Relaxed structures from a DFT study of interstitial O near the interface of Al2SiO5 on GaN(0001)

They can include metastable forms and reference structures, such as a clean host or a free molecule. Learned potentials proposed many of the starting structures, and made any amorphous part.

A periodic cell (Al60Ga150H8N150O153Si30, charge -1, net moment 1 μB), relaxed in HSE06:
551
Lattice="11.037 11.47 0 -11.92 11.47 0 0.5053 -0.5656 23.5528" pbc="T T T"
N 7.206 8.599 0.022
N 4.09 9.312 -0.002
N 1.009 10.132 0.043
N -8.337 12.37 0.04
N 2.693 3.96 0.113
N -3.403 5.552 0.105
N -1.194 7.851 0.093
N -4.237 8.596 0.064
N -2.101 10.867 0.091
N 9.366 10.859 0.067
N 3.138 12.397 0.052
N 0.02 13.132 0.07
N 2.259 15.419 0.086
N -3.869 17.012 0.083
N -1.651 19.29 0.084
N 0.561 21.548 0.098
Ga -3.475 12.184 0.507
Ga 8.02 12.197 0.487
Ga -6.554 12.957 0.495
Ga 4.941 12.966 0.513
Ga 3.207 18.983 0.54
Ga -0.769 2.967 0.598
Ga 1.408 5.283 0.646
Ga -1.602 5.992 0.632
Ga -4.777 6.816 0.645
Ga 3.608 7.527 0.58
Ga -5.626 9.825 0.575
Ga 5.846 9.839 0.568
Ga -8.657 10.532 0.604
Ga 2.804 10.577 0.644
Ga -4.367 15.195 0.555
Ga 7.128 15.198 0.56
Ga -7.428 15.983 0.592
Ga 4.075 15.966 0.575
Ga 0.978 16.754 0.621
Ga -2.063 17.461 0.617
Ga -5.242 18.298 0.619
Ga 0.584 8.329 0.686
Ga -2.544 9.079 0.743
Ga -11.808 11.391 0.658
Ga -0.336 11.378 0.722
Ga -9.715 13.635 0.656
Ga 1.793 13.665 0.699
Ga -1.247 14.467 0.655
Ga 0.134 19.762 0.674
Ga -3.003 20.544 0.694
N -3.89 3.742 2.532
N -5.632 9.876 2.539
N 5.835 9.879 2.533
N -3.456 12.152 2.49
N 8.019 12.154 2.477
N -6.527 12.91 2.48
N 4.945 12.914 2.493
N -4.332 15.204 2.522
N 3.175 19.021 2.537
N -0.786 2.972 2.574
N 1.424 5.295 2.598
N -1.656 6.04 2.589
N -4.759 6.809 2.6
N 3.606 7.563 2.561
N 0.558 8.337 2.613
N -8.716 10.606 2.564
N 2.747 10.622 2.587
N -11.828 11.373 2.603
N -0.35 11.375 2.639
N -9.633 13.654 2.599
N 1.843 13.659 2.623
N -1.239 14.442 2.6
N -7.415 15.968 2.563
N 4.065 15.962 2.553
N 0.981 16.755 2.577
N -2.106 17.497 2.574
N -5.209 18.277 2.579
N 0.114 19.782 2.603
N -2.986 20.563 2.621
N -2.535 9.099 2.656
Ga 0.523 1.691 3.226
Ga -2.564 2.465 3.153
Ga 2.742 3.984 3.186
Ga -0.341 4.752 3.207
Ga -3.436 5.522 3.191
Ga -6.536 6.28 3.175
Ga 4.939 6.285 3.179
Ga -1.21 7.813 3.247
Ga -4.326 8.592 3.217
Ga 7.149 8.591 3.194
Ga -7.4 9.33 3.181
Ga 4.075 9.341 3.192
Ga -10.485 10.111 3.211
Ga -2.134 10.898 3.235
Ga 9.351 10.895 3.194
Ga -5.214 11.654 3.175
Ga 6.271 11.656 3.168
Ga -8.285 12.391 3.185
Ga 3.198 12.402 3.214
Ga -3.019 13.934 3.176
Ga -6.097 14.693 3.163
Ga 5.388 14.697 3.17
Ga 2.306 15.465 3.194
Ga -0.782 16.233 3.21
Ga -3.887 16.991 3.178
Ga 1.441 18.521 3.232
Ga -1.66 19.28 3.219
Ga 1.875 7.056 3.251
Ga 0.994 10.117 3.259
Ga 0.08 13.169 3.256
N -2.557 2.465 5.119
N -3.434 5.527 5.149
N -6.535 6.288 5.136
N 4.94 6.292 5.136
N 7.147 8.595 5.146
N -7.406 9.347 5.145
N 9.36 10.893 5.146
N -5.204 11.653 5.138
N 6.271 11.653 5.13
N -8.29 12.401 5.148
N -3.002 13.932 5.133
N -6.092 14.698 5.124
N 5.385 14.7 5.129
N -3.881 16.993 5.136
N 0.537 1.696 5.179
N 2.74 3.987 5.151
N -0.338 4.759 5.159
N 1.863 7.065 5.194
N -1.214 7.832 5.192
N -4.324 8.597 5.168
N 4.064 9.354 5.152
N -10.492 10.121 5.165
N 0.982 10.125 5.202
N -2.117 10.893 5.181
N 3.183 12.404 5.17
N 0.092 13.165 5.202
N 2.298 15.458 5.153
N -0.78 16.227 5.156
N 1.427 18.527 5.176
N -1.66 19.298 5.166
Ga 0.093 -0.089 5.801
Ga 2.307 2.205 5.799
Ga -0.793 2.974 5.771
Ga -3.883 3.735 5.756
Ga 4.505 4.509 5.767
Ga 1.428 5.267 5.791
Ga -1.662 6.035 5.777
Ga -4.774 6.802 5.768
Ga 6.703 6.803 5.759
Ga -7.84 7.566 5.795
Ga 3.64 7.57 5.802
Ga 0.551 8.344 5.838
Ga -2.558 9.102 5.804
Ga 8.918 9.105 5.767
Ga -5.653 9.868 5.793
Ga 5.825 9.868 5.784
Ga -8.727 10.619 5.805
Ga 2.751 10.621 5.83
Ga -0.352 11.384 5.843
Ga -3.444 12.162 5.799
Ga 8.038 12.162 5.774
Ga -6.535 12.924 5.779
Ga 4.947 12.926 5.78
Ga 1.863 13.685 5.819
Ga -1.24 14.448 5.786
Ga -4.329 15.206 5.761
Ga 4.062 15.979 5.773
Ga 0.987 16.74 5.789
Ga -2.109 17.506 5.762
Ga 0.111 19.813 5.804
N -0.785 2.981 7.723
N -3.885 3.736 7.71
N 4.5 4.517 7.721
N 1.434 5.279 7.742
N -1.651 6.043 7.722
N -4.78 6.807 7.718
N 6.698 6.805 7.707
N -7.843 7.566 7.741
N 3.641 7.572 7.748
N 8.92 9.107 7.714
N -5.655 9.874 7.747
N 5.818 9.871 7.736
N -3.429 12.164 7.749
N 8.043 12.165 7.725
N -6.543 12.936 7.728
N 4.933 12.935 7.728
N -1.231 14.449 7.735
N -4.325 15.205 7.714
N 4.049 15.983 7.726
N 0.988 16.745 7.732
N -2.096 17.511 7.703
N 0.087 -0.087 7.763
N 2.305 2.205 7.771
N 0.563 8.365 7.79
N -2.553 9.102 7.759
N -8.729 10.622 7.771
N 2.741 10.62 7.794
N -0.357 11.381 7.808
N 1.855 13.684 7.789
N 0.123 19.833 7.756
Ga -0.328 4.759 8.348
Ga -3.436 5.536 8.293
Ga 7.154 8.587 8.344
Ga -5.21 11.672 8.349
Ga 6.267 11.664 8.335
Ga -0.772 16.234 8.344
Ga -3.877 17.009 8.29
Ga -1.658 19.309 8.32
Ga 0.522 1.7 8.375
Ga -2.545 2.479 8.354
Ga 2.751 4.004 8.382
Ga -6.541 6.284 8.39
Ga 4.943 6.286 8.395
Ga 1.885 7.064 8.387
Ga -1.209 7.83 8.366
Ga -4.33 8.587 8.368
Ga -7.414 9.333 8.421
Ga 4.069 9.335 8.433
Ga -10.492 10.148 8.441
Ga -2.136 10.877 8.433
Ga 9.349 10.878 8.387
Ga -8.284 12.395 8.412
Ga 3.19 12.4 8.409
Ga 0.074 13.177 8.402
Ga -2.99 13.952 8.376
Ga -6.102 14.723 8.357
Ga 5.374 14.723 8.353
Ga 2.298 15.487 8.407
Ga 1.433 18.527 8.379
Ga 0.986 10.144 8.484
N -3.419 5.549 10.216
N -3.857 17.029 10.212
N -1.635 19.31 10.245
N 0.505 1.703 10.336
N -2.53 2.5 10.313
N 2.743 4.008 10.349
N -0.311 4.759 10.301
N -6.544 6.261 10.343
N 1.894 7.068 10.32
N -1.175 7.818 10.304
N -4.338 8.577 10.314
N 7.149 8.579 10.277
N -5.213 11.705 10.273
N 6.255 11.69 10.262
N -2.977 13.976 10.338
N -6.106 14.747 10.304
N 5.364 14.743 10.3
N -0.762 16.233 10.285
N 1.427 18.521 10.311
N 4.94 6.269 10.355
N -7.41 9.3 10.373
N 4.072 9.313 10.391
N -10.503 10.191 10.441
N -2.174 10.874 10.412
N 9.313 10.882 10.35
N -8.281 12.39 10.389
N 3.187 12.396 10.375
N 0.056 13.177 10.366
N 2.279 15.495 10.383
N 0.976 10.179 10.504
Ga -3.884 3.793 10.835
Ga -1.663 6.038 10.822
Ga -4.325 15.284 10.847
Ga -2.088 17.538 10.79
Ga 2.28 2.21 10.891
Ga 1.44 5.307 10.935
Ga -4.769 6.78 10.877
Ga 6.721 6.797 10.875
Ga -5.643 9.893 10.912
Ga 5.854 9.881 10.905
Ga 7.996 12.186 10.911
Ga 4.955 12.944 10.914
Ga -6.515 12.951 10.942
Ga 1.841 13.687 10.893
Ga 0.111 19.817 10.889
Ga -0.776 3.003 10.967
Ga 4.497 4.516 11.036
Ga 0.578 8.328 10.957
Ga -2.569 9.031 11.007
Ga 8.914 9.05 10.974
Ga 11.043 11.418 11.021
Ga -3.489 12.202 10.969
Ga -1.225 14.5 10.986
Ga 4.048 15.987 11.041
Ga 0.948 16.783 11.009
Ga 3.64 7.532 11.105
Ga -8.676 10.586 11.112
Ga 2.817 10.607 11.123
Ga -0.439 11.424 11.057
Ga 3.174 18.989 11.074
H -2.415 8.7 12.497
H -2.835 20.307 12.478
O 6.133 10.202 12.632
O -5.454 10.38 12.618
O -2.12 17.256 12.615
O 2.216 2.119 12.749
O -3.898 3.805 12.684
O -1.724 5.639 12.653
O -4.644 6.396 12.663
O -4.353 15.36 12.701
O -5.046 17.946 12.67
O 0.438 19.733 12.675
O 1.206 5.478 12.835
O 0.956 8.197 12.772
O 7.865 12.505 12.768
O -3.579 12.599 12.838
O -6.446 13.341 12.794
O 5.015 13.264 12.772
O 1.808 13.55 12.757
O 3.111 18.471 12.827
O -0.397 0.379 12.869
O -0.364 3.164 12.873
O 4.147 4.196 12.906
O 3.572 7.114 12.886
O -8.214 10.357 12.875
O 3.338 10.518 12.893
O -0.835 11.873 12.908
O -0.818 14.658 12.876
O 3.748 15.616 12.923
O 0.645 16.921 12.92
Al -0.333 4.858 13.403
Al 6.674 13.701 13.383
Al -4.801 13.789 13.425
Al -3.678 16.966 13.446
Al -3.311 5.409 13.481
Al 0.171 13.287 13.514
Al 0.606 1.767 13.554
Al -8.059 13.729 13.59
Al 3.447 13.707 13.591
Al -0.952 16.319 13.589
Al 2.177 6.664 13.788
Al 9.053 11.682 13.841
Al 1.769 18.012 13.782
Al -2.417 11.704 13.889
O -3.315 10.126 14.018
Si 6.535 10.033 14.144
Si -5.008 10.107 14.105
O 8.226 10.078 14.148
Si 0.137 20.298 14.135
Si 0.596 8.831 14.212
Al 6.39 7.042 14.299
Al -5.094 7.069 14.265
Si 4.289 4.769 14.446
O -10.181 10.232 14.443
Si -8.633 10.79 14.362
Si 2.908 10.825 14.4
O 1.378 10.214 14.459
Si 3.902 16.213 14.454
O -3.326 7.075 14.57
O -5.516 8.67 14.604
O -0.934 8.841 14.555
O -8.409 12.346 14.559
O -2.731 15.939 14.604
O -3.761 18.48 14.639
O -1.368 20.196 14.572
O 6.005 8.633 14.727
O 3.063 12.395 14.697
O -5.883 5.624 14.832
O 5.588 5.59 14.819
O -2.837 4.525 14.937
Al -2.62 8.661 14.857
Al 8.898 8.598 15.033
O 6.62 13.895 15.041
O 0.929 19.068 14.978
O -0.394 5.415 15.102
O 2.986 5.552 15.114
O 1.242 7.566 15.105
O -4.751 13.985 15.1
O -7.826 14.732 15.115
O 3.75 14.699 15.132
O 2.551 16.913 15.101
O 0.814 1.657 15.213
O -5.421 11.207 15.183
O 6.066 11.166 15.158
O 0.366 13.22 15.18
O 9.185 12.57 15.256
O -0.694 16.893 15.418
O -2.201 12.274 15.462
O -7.942 10.296 15.828
O 3.585 10.298 15.859
Si -1.742 4.936 15.958
Si -2.159 16.289 16.054
Al -0.006 18.307 16.311
Al 0.087 6.84 16.39
O -2.843 9.257 16.428
O 8.681 9.222 16.601
Al -6.375 11.152 16.618
Al 0.68 12.439 16.621
Si -5.234 13.935 16.59
Si 6.348 13.892 16.57
Al 1.043 0.934 16.732
Al 5.258 11.015 16.672
Al 3.418 13.785 16.693
Al -1.792 1.794 16.785
O -1.2 3.636 16.84
O -6.609 13.042 16.822
Al -8.339 13.957 16.766
O -1.846 14.868 16.839
O -1.779 6.27 16.906
O 0.816 10.695 16.917
O 5.023 12.924 16.881
O 1.916 3.439 16.96
Al 2.797 5.148 16.993
O -10.697 10.62 16.96
Al -2.433 12.869 17.011
O 1.229 15.055 17.03
Al 2.373 16.44 17.003
O -2.666 17.465 16.971
O -9.165 12.466 17.247
O 6.187 15.335 17.221
O -0.697 19.555 17.249
O 1.091 5.713 17.301
O 2.324 12.542 17.307
O -5.262 15.377 17.265
O -0.154 8.213 17.415
Al -8.859 10.664 17.392
Al 2.688 10.754 17.384
O 1.176 17.694 17.416
O -4.149 13.085 17.539
O 7.543 13.153 17.468
Al 0.448 4.05 17.643
O -0.418 1.242 17.738
O 4.07 4 17.711
O 6.522 6.756 17.66
Al -0.283 14.792 17.749
O 3.601 15.264 17.734
O 3.551 18.018 17.697
O 3.664 6.673 17.77
O -4.693 6.799 17.787
Si -3.313 9.727 17.845
O 6.496 10.046 17.814
O -4.923 10.118 17.801
O -0.614 12.924 17.904
Si -0.058 20.83 17.939
Si 0.452 9.522 18.006
Si 8.145 9.639 18.032
O -9.436 9.023 18.169
O -7.266 10.79 18.191
O 4.226 10.846 18.223
O -2.545 11.228 18.225
Al -2.98 6.789 18.261
O 2.084 9.267 18.32
Al -3.696 18.086 18.265
Si 5.184 6.841 18.48
Si -6.094 6.852 18.546
Al 2.107 18.81 18.472
Al 5.156 15.484 18.605
Al -6.337 15.558 18.613
O 8.778 11.004 18.664
O -2.958 8.489 18.838
O 8.23 8.272 18.94
Al 2.919 7.893 19.001
O 4.71 8.288 19.211
Al -6.052 10.022 19.195
O -0.241 10.26 19.222
Al 10.394 11.557 19.234
O -0.703 15.653 19.187
O -0.834 21.396 19.178
O -0.101 4.127 19.297
O -2.543 5.36 19.258
O -6.528 8.254 19.285
Al 5.428 10.149 19.264
Al -1.183 11.679 19.253
Al 7.213 13.125 19.35
Al -4.399 13.195 19.407
O -3.256 16.733 19.391
O -2.315 2.611 19.51
O -2.769 13.997 19.469
O 1.107 0.742 19.591
O 5.307 5.598 19.556
O 5.84 14.224 19.629
O 4.999 16.995 19.555
Si -1.683 4.105 19.72
O -5.75 14.276 19.654
Si -2.24 15.567 19.718
O -4.826 11.555 20.01
O 6.501 11.563 19.983
O 1.663 18.358 20.034
O 2.004 6.96 20.055
O -1.243 12.38 20.925
O -0.928 0.826 21.006
O -6.136 9.977 21.064
O 5.328 9.979 21.097
O 2.352 4.733 21.316
O -2.063 7.288 21.329
O -5.093 7.448 21.348
O 6.278 7.512 21.337
O 2.912 9.06 21.263
O 1.31 11.112 21.328
O 0.976 14.039 21.308
O -1.826 15.265 21.327
O 1.866 16.196 21.346
O -2.558 18.771 21.344
O 1.395 2.622 21.404
O -1.367 3.836 21.355
O -8.561 8.853 21.437
O -3.453 9.823 21.366
O 7.978 9.86 21.353
O -10.053 11.006 21.45
O 7.233 13.349 21.369
O -4.276 13.483 21.361
O -7.336 14.052 21.439
O 4.186 14.137 21.378
Al 0.861 0.948 21.459
Al -5.76 5.815 21.517
Al 5.592 5.89 21.54
O 0.358 6.049 21.546
Si 2.33 6.344 21.524
O 3.983 6.723 21.518
Al -6.837 8.376 21.545
O 0.235 8.66 21.475
Si -4.74 10.766 21.484
Si 6.72 10.824 21.493
Si -5.718 14.401 21.53
Si 5.84 14.36 21.478
O 6.32 15.9 21.501
O -5.321 15.958 21.507
O -0.202 17.475 21.468
Si 2.023 17.827 21.501
O 3.661 18.078 21.509
O -0.207 20.078 21.502
Al -2.032 2.114 21.563
Al 0.459 4.21 21.58
Al 7.889 8.141 21.642
Al -2.505 13.602 21.561
Al 0.005 15.708 21.586
Al -3.533 8.112 21.722
Al 4.586 8.448 21.664
Al 3.033 3.203 21.823
Si 1.518 9.606 21.827
Al 0.382 12.472 21.769
Al 2.615 14.681 21.789
Si -0.586 7.323 21.898
Si -9.936 9.495 21.886
Si -1.068 18.762 21.877
H -2.93 4.984 22.639
H -1.599 10.221 22.627
H 9.87 10.255 22.6
H -7.905 11.795 22.575
H 3.588 11.823 22.587
H -3.392 16.464 22.618
N -4.753 11.115 23.255
N 6.708 11.119 23.272
N 2.303 6.522 23.409
N 5.875 14.144 23.416
N -5.623 14.159 23.433
N 1.885 17.974 23.376
N 0.976 1.079 23.52
N -2.031 1.943 23.472
N 0.21 4.176 23.539
N -5.984 5.694 23.54
N 5.443 5.728 23.547
N -6.831 8.716 23.507
N -2.469 13.389 23.451
N -0.237 15.629 23.529
